monoclinic ZrNb5C5 (space group C2/m); r2SCAN; crystallographic density D_x: 7.47 g/cc; energy relative to competing phases: 49 meV atom⁻¹; cohesive energy: 7.61 eV atom⁻¹; DOS at the Fermi level: 0.33 per eV per atom
monoclinic Mn3OF5 (space group C2/m); r²SCAN+U; crystallographic density D_x: 4.08 g/cc; energy relative to competing phases: 21 meV atom⁻¹
Ti5Mo3 (space group Pmm2); r2SCAN; crystallographic density D_x: 6.69 g/cc; energy relative to competing phases: 60 meV atom⁻¹; cohesive energy: 5.07 eV atom⁻¹; DOS at the Fermi level: 1.42 per eV per atom
CsTbZnSe3 (space group Cmcm); r²SCAN+rVV10; crystallographic density D_x: 5.54 g/cc; energy relative to competing phases: -25 meV atom⁻¹; vs measured: density 5.493 g/cm³ (orthorhombic, 153 K, X-ray density)
double perovskite Sr2AlTaO6 (space group Fm-3m); r²SCAN+rVV10; crystallographic density D_x: 6.79 g/cc; energy relative to competing phases: -70 meV atom⁻¹; cohesive energy: 6.75 eV atom⁻¹
cubic SrCa3O4 (space group Pm-3m); r2SCAN; crystallographic density D_x: 3.83 g/cc; energy relative to competing phases: 45 meV atom⁻¹; cohesive energy: 5.54 eV atom⁻¹
tetragonal Ga2TeSe2 (space group I41md); r2SCAN; crystallographic density D_x: 4.84 g/cc; energy relative to competing phases: -18 meV atom⁻¹; cohesive energy: 3.22 eV atom⁻¹
cubic TlPaO3 (space group Pm-3m); r2SCAN; crystallographic density D_x: 9.56 g/cc; energy relative to competing phases: -45 meV atom⁻¹; cohesive energy: 6.32 eV atom⁻¹
tetragonal Ta3Ga2 (space group P4/mbm); r²SCAN+rVV10; crystallographic density D_x: 13.92 g/cc; energy relative to competing phases: -42 meV atom⁻¹; cohesive energy: 6.60 eV atom⁻¹; DOS at the Fermi level: 0.29 per eV per atom
monoclinic LiNiFeO4 (space group C2/c); r²SCAN+U; crystallographic density D_x: 4.49 g/cc; energy relative to competing phases: 63 meV atom⁻¹
K6HgSe4 (space group P63mc); r²SCAN+rVV10; crystallographic density D_x: 3.45 g/cc; energy relative to competing phases: -38 meV atom⁻¹; cohesive energy: 2.75 eV atom⁻¹; vs measured: density 3.404 g/cm³ (hexagonal, X-ray density)
cubic Ba2TbSbO6 (space group Fm-3m); r2SCAN; crystallographic density D_x: 7.15 g/cc; energy relative to competing phases: -106 meV atom⁻¹
LaMgAl4 (space group P6/mmm); r2SCAN; crystallographic density D_x: 3.52 g/cc; energy relative to competing phases: 2 meV atom⁻¹; cohesive energy: 3.66 eV atom⁻¹; DOS at the Fermi level: 0.39 per eV per atom
orthorhombic Y3Si4 (space group Cmcm); r2SCAN; crystallographic density D_x: 4.37 g/cc; energy relative to competing phases: 43 meV atom⁻¹; cohesive energy: 5.19 eV atom⁻¹; DOS at the Fermi level: 0.29 per eV per atom
Ag16Sn7ReTe8S16 (space group Fmm2); r²SCAN+rVV10; crystallographic density D_x: 5.60 g/cc; energy relative to competing phases: 107 meV atom⁻¹; cohesive energy: 3.37 eV atom⁻¹
cubic Zr4BC3 (space group Pm-3m), NSP calculation; r2SCAN; crystallographic density D_x: 6.36 g/cc; cohesive energy: 7.32 eV atom⁻¹; DOS at the Fermi level: 0.248 per eV per atom
rhombohedral NbNi (space group R-3m); r²SCAN+rVV10; crystallographic density D_x: 9.06 g/cc; energy relative to competing phases: 11 meV atom⁻¹; cohesive energy: 6.05 eV atom⁻¹; DOS at the Fermi level: 0.87 per eV per atom
monoclinic K2Cr2O7 (space group C2/c); r2SCAN; crystallographic density D_x: 2.75 g/cc; energy relative to competing phases: -34 meV atom⁻¹; cohesive energy: 4.63 eV atom⁻¹; vs measured: K2Cr2O7 (P-1): cohesive energy 4777.4 kJ/mol (enthalpy of atomisation at 298 K); K2Cr2O7 (lopezite, P-1): density 2.68 g/cm³
cubic Ni2SnO4 (space group Fd-3m); r²SCAN+U; crystallographic density D_x: 6.38 g/cc; energy relative to competing phases: 65 meV atom⁻¹
rhombohedral NaPrSe2 (space group R-3m); r²SCAN+rVV10; crystallographic density D_x: 4.89 g/cc; energy relative to competing phases: -64 meV atom⁻¹
hexagonal KSbTeO6 (space group P-6c2); r²SCAN+rVV10; crystallographic density D_x: 4.57 g/cc; cohesive energy: 4.13 eV atom⁻¹
monoclinic Ag16Mg8ScGa7F56 (space group C2/m); r2SCAN; crystallographic density D_x: 5.11 g/cc; energy relative to competing phases: 1 meV atom⁻¹; cohesive energy: 4.12 eV atom⁻¹
orthorhombic MgSb2Se4 (space group Cmc21); r²SCAN+rVV10; crystallographic density D_x: 5.14 g/cc; energy relative to competing phases: -2 meV atom⁻¹; cohesive energy: 3.23 eV atom⁻¹
tetragonal Ba2Bi (space group I4/mmm); PBEsol; crystallographic density D_x: 6.23 g/cc; energy relative to competing phases: 16 meV atom⁻¹; DOS at the Fermi level: 0.71 per eV per atom
tetragonal In2GeTe (space group P-4m2); r²SCAN+rVV10; crystallographic density D_x: 5.55 g/cc; cohesive energy: 3.17 eV atom⁻¹
tetragonal TiTa2Nb2 (space group I4/mmm); PBEsol; crystallographic density D_x: 11.41 g/cc; energy relative to competing phases: 46 meV atom⁻¹; DOS at the Fermi level: 1.86 per eV per atom
monoclinic Zr4AsTe5 (space group Cm); r²SCAN+rVV10; crystallographic density D_x: 6.52 g/cc; energy relative to competing phases: 48 meV atom⁻¹; cohesive energy: 5.04 eV atom⁻¹; DOS at the Fermi level: 0.42 per eV per atom
orthorhombic CaLaZn4 (space group Imm2); r²SCAN+rVV10; crystallographic density D_x: 5.75 g/cc; energy relative to competing phases: 1 meV atom⁻¹; cohesive energy: 2.54 eV atom⁻¹; DOS at the Fermi level: 0.73 per eV per atom
cubic Cu2Si (space group Fm-3m); r2SCAN; crystallographic density D_x: 6.26 g/cc; energy relative to competing phases: 134 meV atom⁻¹; cohesive energy: 4.09 eV atom⁻¹; DOS at the Fermi level: 0.35 per eV per atom
rhombohedral CdAl4P4Se (space group R3m); r²SCAN+rVV10; crystallographic density D_x: 3.25 g/cc; energy relative to competing phases: 29 meV atom⁻¹; cohesive energy: 4.03 eV atom⁻¹
tetragonal Ba2AgInO4 (space group P4/mmm); r2SCAN; crystallographic density D_x: 6.27 g/cc; energy relative to competing phases: 14 meV atom⁻¹; cohesive energy: 4.64 eV atom⁻¹
rhombohedral Nb2Cr2C3 (space group R-3m); r²SCAN+rVV10; crystallographic density D_x: 6.92 g/cc; energy relative to competing phases: 42 meV atom⁻¹; cohesive energy: 6.66 eV atom⁻¹; DOS at the Fermi level: 0.27 per eV per atom